Task: estimate the r²SCAN+rVV10 result for the band of the bend of OH bonded to Si (mixed with the bend of OH bonded to Ru and Si; the lower in wavenumber of 2 such; one mode per cell) at the reacting site before the step O-H* + O-Ru(EtCp)* → (O)2Ru* + EtCpH (earlier: Ru(EtCp)(dmpd) binds at O-H and loses dmpd as Hdmpd; dmpd = 2,4-dimethylpentadienyl) on amorphous SiO2 slab bearing 4.1 OH per square nanometer of surface (1.5 nm² cell) (remark: one small patch, and a learned potential made the glass).
Answer: share of the named motion in the band 57 %